Calculated properties

Formula & Theory & Length of the Bi-I bond to the dissociating ligand before dissociation [Å] & Total Wiberg-Mayer bond index to the leaving ligand & Relaxed force constant of the cleaved bond, before cleavage [N/m] & Total Bader charge of the departing ligand in the reactant complex [e] & D$_e$ (frozen fragment geometries) [kJ mol⁻¹] \\
\hline
gas-phase reaction BiI2 → BiI + I & PBE0-D3(BJ) & 2.780 & 1.04 & 142 & -0.35 & 236 \\